First-principles data

Crystal	Symmetry	Case	Method	Result
BaSrMgAsP	Cmc21	at 600 K	r²SCAN+rVV10	phononic part of the thermal conductivity 1.5 W/m-K; k_L (no isotope scattering) 1.5 W/m-K; lattice thermal conductivity including grain-boundary scattering (100 nm grains) 1.2 W/m-K; lattice contribution to the thermal diffusivity 1.1 mm²/s; isochoric heat capacity per unit volume 1.39 MJ/(m³ K); heat-capacity-weighted phonon–phonon linewidth in per cent of frequency 3.4
RuIrF6	R-3	at 600 K	r2SCAN meta-GGA	κ_L along a 7.2 W/m-K; κ_lat (b axis) 7.2 W/m-K; κ_L along c 10 W/m-K
AlInS₂	C2/m, No. 12	at 300 K	r²SCAN+rVV10	phononic part of the thermal conductivity 2.2 W/m-K; k_L (no isotope scattering) 2.2 W/m-K; lattice thermal conductivity including grain-boundary scattering (100 nm grains) 1.8 W/m-K; lattice contribution to the thermal diffusivity 1.5 mm²/s; isochoric heat capacity per unit volume 1.47 MJ/(m³ K); heat-capacity-weighted phonon–phonon linewidth in per cent of frequency 4.5
Cr₁₂Ga₂S₂₄Zn₃	I-4m2, No. 119	at 600 K	r2SCAN meta-GGA	κ_L along a 8.1 W/m-K; κ_lat (b axis) 8.1 W/m-K; κ_L along c 6.5 W/m-K
Li₆O₄Zn	P4₂/nmc, No. 137	at 300 K	r2SCAN meta-GGA	κ_L along a 5.7 W/m-K; κ_lat (b axis) 5.7 W/m-K; κ_L along c 6.2 W/m-K
Cl₆IrKMg	P-31c, No. 163	at 300 K	r²SCAN+rVV10	phononic part of the thermal conductivity 1.2 W/m-K; k_L (no isotope scattering) 1.2 W/m-K; lattice thermal conductivity including grain-boundary scattering (100 nm grains) 0.99 W/m-K; lattice contribution to the thermal diffusivity 0.82 mm²/s; isochoric heat capacity per unit volume 1.47 MJ/(m³ K); heat-capacity-weighted phonon–phonon linewidth in per cent of frequency 3.3
Cu₂Na₂O₁₁Si₄	P-1, No. 2	at 600 K	r2SCAN meta-GGA	phononic part of the thermal conductivity 1.8 W/m-K; k_L (no isotope scattering) 1.8 W/m-K; lattice thermal conductivity including grain-boundary scattering (100 nm grains) 1.7 W/m-K; lattice contribution to the thermal diffusivity 0.68 mm²/s; isochoric heat capacity per unit volume 2.63 MJ/(m³ K); heat-capacity-weighted phonon–phonon linewidth in per cent of frequency 7.2
CdMgS₂	I4₁/amd, No. 141	at 300 K	r2SCAN meta-GGA	phononic part of the thermal conductivity 3.6 W/m-K; k_L (no isotope scattering) 3.6 W/m-K; lattice thermal conductivity including grain-boundary scattering (100 nm grains) 2.0 W/m-K; lattice contribution to the thermal diffusivity 1.8 mm²/s; isochoric heat capacity per unit volume 2.02 MJ/(m³ K); heat-capacity-weighted phonon–phonon linewidth in per cent of frequency 5.4
Mg₄RbSb₃	P4/mmm, No. 123	at 300 K	r²SCAN+rVV10	κ_L along a 2.5 W/m-K; κ_lat (b axis) 2.5 W/m-K; κ_L along c 0.61 W/m-K
CuCrHfS4	Imma	at 600 K	r2SCAN meta-GGA	κ_L along a 3.4 W/m-K; κ_lat (b axis) 3.5 W/m-K; κ_L along c 2.7 W/m-K
KMnF4	P21/c	at 300 K	r²SCAN+U	κ_L along a 0.85 W/m-K; κ_lat (b axis) 1.4 W/m-K; κ_L along c 1.5 W/m-K
O₃Pb₂	P2₁/c, No. 14	at 300 K	r2SCAN meta-GGA	κ_L along a 1.8 W/m-K; κ_lat (b axis) 2.2 W/m-K; κ_L along c 2.1 W/m-K
N₃SrW	P1, No. 1	at 600 K	r2SCAN meta-GGA	κ_L along a 4.5 W/m-K; κ_lat (b axis) 2.6 W/m-K; κ_L along c 2.5 W/m-K
B₆Ba₂MgO₁₂	R-3, No. 148	at 300 K	r2SCAN meta-GGA	κ_L along a 2.9 W/m-K; κ_lat (b axis) 2.9 W/m-K; κ_L along c 2.2 W/m-K
Sc3GaO6	Cmc21	at 300 K	r2SCAN meta-GGA	κ_L along a 4.6 W/m-K; κ_lat (b axis) 3.3 W/m-K; κ_L along c 5.6 W/m-K
Al₂BaS₂Se₂	Cccm, No. 66	at 600 K	r²SCAN+rVV10	phononic part of the thermal conductivity 1.4 W/m-K; k_L (no isotope scattering) 1.4 W/m-K; lattice thermal conductivity including grain-boundary scattering (100 nm grains) 1.1 W/m-K; lattice contribution to the thermal diffusivity 0.94 mm²/s; isochoric heat capacity per unit volume 1.49 MJ/(m³ K); heat-capacity-weighted phonon–phonon linewidth in per cent of frequency 3.9
CuIrS₄Sn	Imma, No. 74	at 300 K	r2SCAN meta-GGA	phononic part of the thermal conductivity 7.2 W/m-K; k_L (no isotope scattering) 7.3 W/m-K; lattice thermal conductivity including grain-boundary scattering (100 nm grains) 3.8 W/m-K; lattice contribution to the thermal diffusivity 3.7 mm²/s; isochoric heat capacity per unit volume 1.96 MJ/(m³ K); heat-capacity-weighted phonon–phonon linewidth in per cent of frequency 1.2
Mn₂O₆Sr₃	R-3c, No. 167	at 300 K	r²SCAN+U	phononic part of the thermal conductivity 5.8 W/m-K; k_L (no isotope scattering) 5.8 W/m-K; lattice thermal conductivity including grain-boundary scattering (100 nm grains) 4.1 W/m-K; lattice contribution to the thermal diffusivity 2.3 mm²/s; isochoric heat capacity per unit volume 2.57 MJ/(m³ K); heat-capacity-weighted phonon–phonon linewidth in per cent of frequency 1.8
zinc-blende AlAs	F-43m	at 600 K	r2SCAN meta-GGA	phononic part of the thermal conductivity 41 W/m-K; k_L (no isotope scattering) 41 W/m-K; lattice thermal conductivity including grain-boundary scattering (100 nm grains) 17 W/m-K; lattice contribution to the thermal diffusivity 23 mm²/s; isochoric heat capacity per unit volume 1.75 MJ/(m³ K); heat-capacity-weighted phonon–phonon linewidth in per cent of frequency 0.74
HfO₄Sr₂	P4₂/ncm, No. 138	at 300 K	r2SCAN meta-GGA	κ_L along a 2.8 W/m-K; κ_lat (b axis) 2.8 W/m-K; κ_L along c 1.5 W/m-K
cubic AlN	F-43m, No. 216	at 600 K	r2SCAN meta-GGA	phononic part of the thermal conductivity 120 W/m-K; k_L (no isotope scattering) 120 W/m-K; lattice thermal conductivity including grain-boundary scattering (100 nm grains) 73 W/m-K; lattice contribution to the thermal diffusivity 36 mm²/s; isochoric heat capacity per unit volume 3.43 MJ/(m³ K); heat-capacity-weighted phonon–phonon linewidth in per cent of frequency 0.49
AlO₃Sn	P-31m, No. 162	at 300 K	r2SCAN meta-GGA	κ_L along a 25 W/m-K; κ_lat (b axis) 25 W/m-K; κ_L along c 15 W/m-K
Ba₆Nb₄O₁₈Sn	R-3m, No. 166	at 300 K	r2SCAN meta-GGA	κ_L along a 3.3 W/m-K; κ_lat (b axis) 3.3 W/m-K; κ_L along c 2.2 W/m-K
La2ScTaO7	Imma	at 300 K	r2SCAN meta-GGA	phononic part of the thermal conductivity 1.9 W/m-K; k_L (no isotope scattering) 1.9 W/m-K; lattice thermal conductivity including grain-boundary scattering (100 nm grains) 1.7 W/m-K; lattice contribution to the thermal diffusivity 0.81 mm²/s; isochoric heat capacity per unit volume 2.41 MJ/(m³ K); heat-capacity-weighted phonon–phonon linewidth in per cent of frequency 5.0
BiCrO₆W	P4₂nm, No. 102	at 300 K	r²SCAN+U	phononic part of the thermal conductivity 3.8 W/m-K; k_L (no isotope scattering) 3.8 W/m-K; lattice thermal conductivity including grain-boundary scattering (100 nm grains) 3.0 W/m-K; lattice contribution to the thermal diffusivity 1.5 mm²/s; isochoric heat capacity per unit volume 2.59 MJ/(m³ K); heat-capacity-weighted phonon–phonon linewidth in per cent of frequency 3.0
BaMgSe₃Sr	Pnma, No. 62	at 600 K	r²SCAN+rVV10	κ_L along a 0.87 W/m-K; κ_lat (b axis) 1.1 W/m-K; κ_L along c 0.71 W/m-K
marcasite-type FeP₂	-	at 600 K	r2SCAN meta-GGA	phononic part of the thermal conductivity 36 W/m-K; k_L (no isotope scattering) 36 W/m-K; lattice thermal conductivity including grain-boundary scattering (100 nm grains) 26 W/m-K; lattice contribution to the thermal diffusivity 11 mm²/s; isochoric heat capacity per unit volume 3.11 MJ/(m³ K); heat-capacity-weighted phonon–phonon linewidth in per cent of frequency 0.43
Se₃Sn₂Te	Pm, No. 6	at 300 K	r²SCAN+rVV10	phononic part of the thermal conductivity 4.2 W/m-K; k_L (no isotope scattering) 4.2 W/m-K; lattice thermal conductivity including grain-boundary scattering (100 nm grains) 2.9 W/m-K; lattice contribution to the thermal diffusivity 2.9 mm²/s; isochoric heat capacity per unit volume 1.43 MJ/(m³ K); heat-capacity-weighted phonon–phonon linewidth in per cent of frequency 2.0
Cd₄STe₃	Pmn2₁, No. 31	at 300 K	r²SCAN+rVV10	κ_L along a 2.7 W/m-K; κ_lat (b axis) 2.6 W/m-K; κ_L along c 3.1 W/m-K
At₂Sn₂Te	R-3m, No. 166	at 300 K	r²SCAN+rVV10	κ_L along a 1.2 W/m-K; κ_lat (b axis) 1.2 W/m-K; κ_L along c 0.49 W/m-K
B₂FeO₆Sn₂	C2/m, No. 12	at 300 K	r²SCAN+U+rVV10	phononic part of the thermal conductivity 2.5 W/m-K; k_L (no isotope scattering) 2.5 W/m-K; lattice thermal conductivity including grain-boundary scattering (100 nm grains) 2.0 W/m-K; lattice contribution to the thermal diffusivity 1.1 mm²/s; isochoric heat capacity per unit volume 2.23 MJ/(m³ K); heat-capacity-weighted phonon–phonon linewidth in per cent of frequency 3.5
Sr6Te5Se	C2/m	at 300 K	r²SCAN+rVV10	phononic part of the thermal conductivity 6.1 W/m-K; k_L (no isotope scattering) 6.2 W/m-K; lattice thermal conductivity including grain-boundary scattering (100 nm grains) 4.0 W/m-K; lattice contribution to the thermal diffusivity 5.4 mm²/s; isochoric heat capacity per unit volume 1.13 MJ/(m³ K); heat-capacity-weighted phonon–phonon linewidth in per cent of frequency 0.94